First-principles data

We ran HSE on a fluorine–hydrogen defect pair (F<sub>i</sub>–H<sub>i</sub>) in baddeleyite-type HfO<sub>2</sub> (μ<sub>tot</sub>(q = +1) = 1 μB, μ<sub>tot</sub>(q = 0) = 0 μB) (remark: the host also self-traps holes; such energies were too low in their lab check) and found that its vertical hole photoionization energy of the defect in charge state +1 is 2.64 eV.